Task: estimate the PBEsol result for the (0001) surface of hcp Co (space group P63/mmc) (9.9 Å film).
Answer: D(E) averaged from about 0.2 eV below to about 0.2 eV above EF 0.948 states/eV per atom, electron spin polarization in an energy window around EF -67.30 % and maximum site-projected spin moment 1.699 Bohr magnetons

Q: What does PBEsol give for cubic TeS3(111) surface (space group Im-3m, #229) (d_slab = 6.4 Å)?
A: The D(E) averaged from about 0.2 eV below to about 0.2 eV above EF is 0.832 states/eV per atom.

Q: What does PBEsol give for a slab model of the (0001) surface of Li5In4 (thickness ≈ 9 Å, indexed as {111} in the underlying cubic cell, Na substituted for the outermost Li) (remark: doubtful)?
A: The D(E) averaged from about 0.2 eV below to about 0.2 eV above EF is 0.363 states/eV per atom.

Q: What does r2SCAN give for monoclinic AlCu(100) surface (space group C2/m, #12) (d_slab = 3.8 Å)?
A: The D(E) averaged from about 0.2 eV below to about 0.2 eV above EF is 0.496 states/eV per atom.

Task: estimate the LDA result for a sheet of HfZrVSe6 (space group P3m1) (2 layers).
Answer: D(E) averaged from about 0.2 eV below to about 0.2 eV above EF 0.575 states/eV per atom, electron spin polarization in an energy window around EF 48.68 % and maximum site-projected spin moment 1.640 Bohr magnetons

Q: What does LDA give for a slab model of the (110) surface of KHg2 (~11 Å thick) (remark: doubtful)?
A: The D(E) averaged from about 0.2 eV below to about 0.2 eV above EF is 0.450 states/eV per atom.

Q: What does r2SCAN give for orthorhombic Ta2VC3(001) surface (space group Immm, #71) (d_slab = 18.5 Å)?
A: The D(E) averaged from about 0.2 eV below to about 0.2 eV above EF is 0.491 states/eV per atom.

Task: estimate the PBEsol result for a slab model of the (11-20) surface of NbN (~8 Å thick).
Answer: D(E) averaged from about 0.2 eV below to about 0.2 eV above EF 0.534 states/eV per atom

Q: What does PBE give for cubic LuAuSn(110) surface (space group F-43m, #216) (d_slab = 7.0 Å)?
A: The D(E) averaged from about 0.2 eV below to about 0.2 eV above EF is 0.928 states/eV per atom.

Task: estimate the PBE result for tetragonal V2Al5(100) surface (space group P4/mbm, #127) (d_slab = 9.0 Å).
Answer: D(E) averaged from about 0.2 eV below to about 0.2 eV above EF 0.925 states/eV per atom

Q: What does PBEsol give for hexagonal MoGe(10-10) surface (space group P6/mmm, #191) (d_slab = 15.6 Å)?
A: The D(E) averaged from about 0.2 eV below to about 0.2 eV above EF is 0.644 states/eV per atom.

Task: estimate the WC result for monoclinic ordered Ge0.75Sn0.25 (space group C2/m, #12).
Answer: D(E) averaged from about 0.2 eV below to about 0.2 eV above EF 0.075 states/eV per atom

Q: What does PBEsol give for cubic Fe3Si (space group Fm-3m, #225) (remark: doubtful)?
A: The D(E) averaged from about 0.2 eV below to about 0.2 eV above EF is 0.822 states/eV per atom and the electron spin polarization in an energy window around EF is 2.38 %.

Task: estimate the PBE result for rhombohedral GeSiCSn(11-20) surface (space group R3m, #160) (d_slab = 5.6 Å).
Answer: D(E) averaged from about 0.2 eV below to about 0.2 eV above EF 0.426 states/eV per atom

Q: What does PBEsol give for tetragonal AuCuBi(100) surface (space group P4/nmm, #129) (d_slab = 8.4 Å)?
A: The D(E) averaged from about 0.2 eV below to about 0.2 eV above EF is 0.363 states/eV per atom.

Q: What does PBE give for trigonal Si3CGe2(11-20) surface (space group P3m1, #156) (d_slab = 5.5 Å)?
A: The D(E) averaged from about 0.2 eV below to about 0.2 eV above EF is 0.402 states/eV per atom.

Task: estimate the PBEsol result for orthorhombic Sc2Pt3Si2(010) surface (space group Pbam, #55) (d_slab = 8.7 Å).
Answer: D(E) averaged from about 0.2 eV below to about 0.2 eV above EF 0.499 states/eV per atom

Task: estimate the PBE result for orthorhombic PtPdGeSi(010) surface (space group Pmc21, #26) (d_slab = 12.3 Å).
Answer: D(E) averaged from about 0.2 eV below to about 0.2 eV above EF 0.464 states/eV per atom

Task: estimate the LDA result for Ni2GeSi (space group P21/m).
Answer: D(E) averaged from about 0.2 eV below to about 0.2 eV above EF 0.268 states/eV per atom

Q: What does LDA give for PdNiInSb (space group Pmn21)?
A: The D(E) averaged from about 0.2 eV below to about 0.2 eV above EF is 0.363 states/eV per atom.

Q: What does PBE give for rock-salt LaSe?
A: The D(E) averaged from about 0.2 eV below to about 0.2 eV above EF is 0.498 states/eV per atom and the avg. Fermi velocity vF is 8.430 10⁵ m/s.

Task: estimate the PBE result for a 2D sheet of rhombohedral ScNbPS2 (space group R3m, #160) (3L).
Answer: D(E) averaged from about 0.2 eV below to about 0.2 eV above EF 0.442 states/eV per atom

Task: estimate the PBEsol+SOC result for a slab model of the (001) surface of RhGe (thickness ≈ 10 Å, Si substituted for the outermost Ge).
Answer: D(E) averaged from about 0.2 eV below to about 0.2 eV above EF 0.540 states/eV per atom

Q: What does PBEsol give for rock-salt LuS(110) surface (space group Fm-3m, #225) (d_slab = 5.6 Å) (remark: doubtful)?
A: The D(E) averaged from about 0.2 eV below to about 0.2 eV above EF is 0.668 states/eV per atom.

Task: estimate the PBEsol result for cubic Sc2ZnAl(110) surface (space group Fm-3m, #225) (d_slab = 7.1 Å).
Answer: D(E) averaged from about 0.2 eV below to about 0.2 eV above EF 0.897 states/eV per atom

Task: estimate the PBEsol result for orthorhombic TiSi(010) surface (space group Cmmm, #65) (d_slab = 8.2 Å).
Answer: D(E) averaged from about 0.2 eV below to about 0.2 eV above EF 0.850 states/eV per atom

Q: What does PBEsol give for a 2D sheet of 3R-TaSe2 (2L)?
A: The D(E) averaged from about 0.2 eV below to about 0.2 eV above EF is 0.789 states/eV per atom.

Task: estimate the PBEsol result for the (001) surface of Sr2CuO3 (space group Immm) (6.3 Å film) (remark: doubtful).
Answer: D(E) averaged from about 0.2 eV below to about 0.2 eV above EF 0.110 states/eV per atom

Task: estimate the RPBE result for orthorhombic HfTiN(010) surface (space group Cmmm, #65) (d_slab = 11.2 Å).
Answer: D(E) averaged from about 0.2 eV below to about 0.2 eV above EF 0.832 states/eV per atom

Task: estimate the PBEsol result for alpha-ThSi2-type SrSi2(110) surface (d_slab = 4.7 Å).
Answer: D(E) averaged from about 0.2 eV below to about 0.2 eV above EF 0.348 states/eV per atom

Task: estimate the optB88-vdW result for a 2D sheet of rhombohedral TaS2 (space group R-3m, #166) (2L).
Answer: D(E) averaged from about 0.2 eV below to about 0.2 eV above EF 0.537 states/eV per atom

Task: estimate the PBEsol result for rhombohedral TiNiSi4(11-20) surface (space group R-3m, #166) (d_slab = 9.1 Å).
Answer: D(E) averaged from about 0.2 eV below to about 0.2 eV above EF 0.424 states/eV per atom